According to HSE06, a Si vacancy near the interface of Si4O5N2 on Si(001) (1.8 Å into the Si from interface 2, at a site bonded to 4 Si) (remark: one site in one model) has a net spin magnetic moment in charge state +2 of 0.00 Bohr magnetons and a shortest Si-Si distance across the vacancy in charge state +2 of 3.64 Å. According to ωB97M-V//PBE0-D3(BJ), the gas-phase reaction NiCl2(cod) → NiCl2 + cod (cod: 1,5-cyclooctadiene) (remark: not checked against measurements; unsure, as CCSD(T) disagrees; a ground state's spin is unsure) has a BDE at 298 K of 121.3 kJ mol⁻¹, a ΔG_rxn at 298 K and 1 bar of 70 kJ mol⁻¹, a ΔG_rxn at 500 K and 1 bar of 36 kJ mol⁻¹ and a ΔG_rxn at 700 K and 1 bar of 3 kJ mol⁻¹.